Computed values

Compound	Space group	Case	Method	Remark	Result
first transition state in the aqueous cleavage of the Ge-Si bond of GeH-Si at a corner of a ten-atom cage cut from silicon and capped with H, as on a (111) face, with Si elsewhere (a cluster model of SiGe) by water	-	3 further explicit waters, in pure water, direct path with no adduct; at this point: Ge-O forms and Ge-Si breaks	B3LYP-D4/C-PCM	-	Ge-Si distance (bond to the leaving group) 3.036 Å; magnitude of the imaginary frequency 73 cm-1; Ge-O distance (forming bond) 2.015 Å; angle between the forming bond and the bond to the leaving group 78 degrees
β-Si3N4(0001) surface with 6.0 NH2 and 6.0 NH groups per nm²	-	C atom (in C8H10O2Ru; bonded to 3 H and C; one of 2 alike) of the adsorbed product of the step Ru(dmbd)(CO)3 → Ru(dmbd)(CO)2* + CO (dmbd = 2,3-dimethylbutadiene), areal coverage of 0.67 per square nanometer	r2SCAN on r2SCAN+rVV10 geometries	the product may have lower forms	Bader charge of C (ground state) 0.03 e; Bader charge of C (with the core hole, counting its charge) -1.10 e; adsorbate's gain of Bader electrons with the core hole (which overstates the charge transfer) 0.10; range of the initial-state C 1s shifts over the like atoms (highest less lowest) 0.11 eV
Mo(110) + 28.6 F/nm² (adsorbed on the bare surface)	-	0.84 nm^2 surface supercell	r2SCAN+rVV10	a rebuilt layer, which a real surface needn't reach; this method missed its lab check on level shifts	work function 6.83 eV; change in work function from the unmodified surface 2.17 eV
gas-phase fragmentation of MoOCl2⁺ to Cl⁺ and neutral MoOCl	-	-	ωB97M-V//ωB97X-D3(BJ)	not checked against measurements	dissociation energy at 0 K 8.05 eV
Ge–O bond breaking by HCl(aq) in the oxide of SiGe modeled as a Ge(OH)2F-OSiH3 cluster	-	3 extra explicit H2O, [preassociated etchant] = 1 M, associative mechanism	ωB97M-V/C-PCM//B3LYP-D4	this method missed its lab check; in ωB97M-V/SMD it lies below a neighboring minimum, so is no barrier from that side	Gibbs energy of the second transition state relative to the separated reactants (H transfer, 25 °C) 12.2 kJ/mol
bare W(110)	-	reaction [C9H15N2]* + Hf(NMe2)4 → NMe2* + [C9H15N2]Hf(NMe2)3* (Hf(NMe2)4 = tetrakis(dimethylamido)hafnium) at a full inhibitor layer of 1,3-diisopropylimidazol-2-ylidene (bound by IiPr → C9H15N2* + ½ H2; 1.3 per nm²), 1.48 nm² cell, gas at 10 Pa	transition-state theory on optB88-vdW//r2SCAN+rVV10	not checked against measurements; from a constrained structure, not a true saddle; the final products' energy is unknown; with estimated vibrations	log10 of the net rate per site in s⁻¹, ignoring competing reactions (150 °C) -31.0; log10 of the net rate per site in s⁻¹, ignoring competing reactions (250 °C) -26.4; log10 of the net rate per site in s⁻¹, ignoring competing reactions (350 °C) -23.2
cyclo[C(C(C)(CH3))CCC(CH)CHCH]* + O* → cyclo[C(C(C)(CH3))CCC(C)CHCH]* + OH* on Ru(0001)	-	-	rev-vdW-DF2	not checked against measurements	reaction energy (each species adsorbed separately) 0.68 eV
amorphous In-Ga oxide (In:Ga = 1:1)	-	In atom (neighbours O at 2.05, 2.10, 2.17, 2.17 and 2.26 Å; nearest metal Ga at 3.27 Å; 2.71 Å from the defect) at interstitial H (charge +1; as a hydroxyl; nearest metals In at 2.7 Å, In at 2.7 Å, In at 2.9 Å, Ga at 2.9 Å and In at 3.0 Å)	LAK ΔSCF on r2SCAN geometries	not checked against measurements; a learned potential made the glass; without the cell's charged background, about 0.2 eV higher per unit of positive charge	core-level In 3d binding-energy shift (relative to its element's mean in the defect-free film) 0.41 eV
the gas-phase dissociation SiMe3(CH2Ph)⁺ → SiMe3⁺ + CH2Ph	-	-	ωB97M-V//ωB97X-D3(BJ)	not checked against measurements	dissociation energy at 0 K 1.67 eV
o-HfO2	Pca2_1	potassium at an interstitial site (K_i)	r2SCAN with HSE06 band edges + a polaron self-interaction correction	the carriers may be the host's own; a lower state may be missing; the host's gap may be too narrow; the carriers probably lie mostly on the host's atoms	transition level above valence band (+1/0) 4.64 eV; transition level below conduction band (+1/0) 1.44 eV
c-Si	-	carbon–sulfur complex (CSi–SSi), charge 0, atom: Si with 1 S at 2.31 Å and 3 Si at 2.33 to 2.37 Å, 2.3 Å from the defect	PBEsol ΔSCF on r2SCAN geometries	such values missed their lab check; one k-point can split like atoms by about 0.3 eV; the frozen core may make Si's shifts 10 to 20% too large	core-level Si 2p binding-energy shift (relative to the perfect crystal) 0.74 eV
HfZrO4	Pc	Pt on Hf's site, net spin 1 μB at charge -1 and 0 μB at charge -2, in a metastable form at charge -2	HISS + one-dimensional multiphonon theory with HSE06 coupling	one vibration describes it poorly; such values missed their lab check badly, and real capture can be far faster	direct multiphonon capture cross-section at 300 K (electron capture at charge -1) 1.2e-19 cm²
pristine surface of amorphous InGaZnO4	-	surface O atom (bonded to Ga and In, and to Cl of the adsorbate; 0.1 Å above the adsorbate-free surface's top heavy atom) beside reacted ClF3 (split into ClF2 (on In and O) and F (on Zn)), areal coverage of 0.86 per square nanometer	r2SCAN on r2SCAN+rVV10 geometries	one small patch, and a learned potential made the glass; other products may be lower; less sure, as electrons probably drifted into a level that the hole pulls down	Bader charge of O (with the core hole, counting its charge) -0.55 e
4H-SiC	-	titanium at an interstitial site (Ti_i), most stable geometry for each charge state	DFT-r2SCAN	not checked against measurements	lowest principal value of the elastic dipole (positive if it expands the crystal) (charge +1, Fermi level at the valence band top) 7.5 eV; middle principal value of the elastic dipole (positive if it expands the crystal) (charge +1, Fermi level at the valence band top) 23.4 eV; highest principal value of the elastic dipole (positive if it expands the crystal) (charge +1, Fermi level at the valence band top) 23.4 eV
adsorbate-free, TiO2-terminated (001) slab of tetragonal SrTiO3	-	etch step *TiF + HF(g) → *TiF-F + H (on 1 O) (HF splitting its H-F bond; once the site has reacted with 1 HF), 1.21 nm^2 surface supercell	HSE06-D3(BJ)//r2SCAN+rVV10	not checked against measurements	adsorption energy before reaction (negative if bound) -0.94 eV
an isolated pair of neutral Mo and Hg atoms	-	lowest electronic state found	scalar-relativistic r2SCAN	-	energy of the next electron configuration found above the lowest (0.9 Å apart) 0.06 eV; energy of the next electron configuration found above the lowest (1 Å apart) 0.14 eV; energy of the next electron configuration found above the lowest (1.1 Å apart) 0.22 eV; energy of the next electron configuration found above the lowest (1.2 Å apart) 0.14 eV; energy of the next electron configuration found above the lowest (1.3 Å apart) 0.13 eV; energy of the next electron configuration found above the lowest (1.4 Å apart) 0.45 eV
AlCpI2 adsorbed on Al-terminated Al3Ta(110)	-	-	rev-vdW-DF2	-	shortest bond from adsorbate Al to surface Ta 2.70 Å; shortest bond from adsorbate Al to surface Al 2.89 Å; shortest bond from adsorbate I to surface Al 2.81 Å; Al-C bond length within the adsorbate 2.13 Å; longest C-C bond length within the adsorbate 1.45 Å; longest Al-I bond length within the adsorbate 2.85 Å
Na_W defect in a free-standing 2H-WSe2 monolayer	-	-	rev-vdW-DF2	such values missed their lab check	transition level above valence band (-1/-2) 1.73 eV; transition level below conduction band (-1/-2) -0.13 eV; transition level relative to the vacuum level (-1/-2) -3.58 eV
reaction of adsorbed Mo(NH3)Cl to form adsorbed Mo(HCl)(NH2) at the molybdenum/nitrogen-terminated (001) face of beta-phase Mo2N	-	-	RPBE//rev-vdW-DF2	this method puts whole depositions too far uphill	reaction energy (each species adsorbed separately) 1.63 eV
C	Fd-3m	boron at an interstitial site (B_i), charge state +1, free-carrier scattering neglected, defect concentration 1 × 10²⁰ cm⁻³	HSE06 (partly with r2SCAN force constants) + T-matrix and Boltzmann transport	the same calculation in r2SCAN missed its lab check on dopants that give free carriers; from a small supercell, whose images affect the defect strongly	lattice thermal conductivity at 200 K 1050 W/(m K); lattice thermal conductivity at 400 K 501 W/(m K); lattice thermal conductivity at 600 K 437 W/(m K)
gas-phase dissociative electron attachment e⁻ + Rh(Me-amd)(CO) → Rh(CO)⁻ + Me-amd	-	Me-amd: N,N'-dimethylacetamidinato	B2GP-PLYP-D3(BJ)//ωB97X-D3(BJ)	not checked against measurements	thermochemical threshold energy at 0 K 1.79 eV
WF6 adsorbed on bare NiSi(010), in the setting Pnma, whose b is the shortest axis	-	coverage 0.89 per nm², intact	r2SCAN+rVV10	partly dissociated, with a bond stretched by over 18%; the thin slab distorts; the surface is metastable, as it has a lower form; at best metastable, as a reacted form is lower in r2SCAN+rVV10	shortest bond from adsorbate W to surface Si 2.61 Å; shortest bond from adsorbate F to surface Ni 2.15 Å; shortest bond from adsorbate F to surface Si 1.68 Å; largest change in W-F bond length on adsorption 0.413 Å
an isolated pair of neutral Ne and Cl atoms	-	lowest electronic state found, relative to the separate atoms	scalar-relativistic MP2	not checked against measurements; less sure, as one determinant describes the pair poorly	interaction energy (0.35 Å apart) 1117.2 eV
CH2N adsorbed on C49 TiSi2(021) with Si termination (a < c < b setting)	-	-	RPBE//rev-vdW-DF2	the same calculation in rev-vdW-DF2 missed its lab check	formation energy (against CH4(g), NH3(g) and H2(g)) 1.52 eV
SnI4 on the hydroxylated (0001) face of alpha-phase Al2O3 bearing 15.3 bridging OH nm⁻²	-	molecular adsorbate, areal density 0.73 nm⁻²	r2SCAN+rVV10	not checked against measurements	adsorption energy (negative if bound) -0.68 eV
Co(0001) (one adatom)	-	reaction CoCl2* + NH3(g) → CoCl2(NH3)* at the added Co atom (originally bonded to 3 Co), 1.31 nm^2 surface supercell	r2SCAN+rVV10	not checked against measurements; a state may be metastable	reaction energy of the ligand's uptake -1.27 eV
shorted parallel-plate capacitor made of (0001)-oriented WZ Al0.75Sc0.25N and (111)-oriented, nitrogen-terminated ZrN electrodes	-	8-cation-layer film, minority cations ordered in zigzag chains, rocksalt ZrN electrodes strained to the film lattice, monodomain	r2SCAN+rVV10	this method missed its lab check; an electrode reconstructed; an interface reacted; includes any change in the interface's bonding	change in the electron barrier on polarization switching (pointing away from the electrode minus toward it) 0.57 eV; change in the electron barrier on polarization switching (pointing away from the electrode minus toward it, scaled to a thick film) 0.60 eV; effective screening length 0.023 Å
α-quartz SiO2	P3221	Mg on Si's site next to S on O's site, charge 0	DFT-r2SCAN	such values missed their lab check	initial-state O 1s binding-energy shift from the perfect crystal (one atom 4.2 Å from the defect's centre) 0.18 eV; initial-state Si 2p binding-energy shift from the perfect crystal (one atom 4.4 Å from the defect's centre) 0.51 eV; initial-state O 1s binding-energy shift from the perfect crystal (one atom 4.5 Å from the defect's centre) 0.04 eV
dissociative (e,2e) reaction of gas-phase TiH2Cl leading to neutral TiH2 and the Cl⁺ ion	-	-	PBE0-D3(BJ)//ωB97X-D3(BJ)	not checked against measurements	thermochemical threshold energy at 0 K 17.62 eV
an isolated pair of neutral N and O atoms	-	lowest electronic state found, relative to the separate atoms	scalar-relativistic PBE0	not checked against measurements	interaction energy (0.05 Å apart) 11574.6 eV; interaction energy (0.07 Å apart) 7407.9 eV; interaction energy (0.1 Å apart) 4437.8 eV; interaction energy (0.125 Å apart) 3122.1 eV; interaction energy (0.15 Å apart) 2289.6 eV; interaction energy (0.2 Å apart) 1344.6 eV
the gas-phase reaction WOCl3 → WOCl2 + Cl	-	-	rev-vdW-DF2//PBE0-D3(BJ)	a ground state's spin is unsure	reaction enthalpy at 298 K 382.9 kJ/mol
outward diffusion of H at the Al/Rh-terminated RhAl(110) surface	-	1.3 H atoms/nm², from its most stable site up to 2.15 Å deep to that on the surface	RPBE on rescaled rev-vdW-DF2 geometries	not checked against measurements	overall barrier (without zero-point energy) 0.02 eV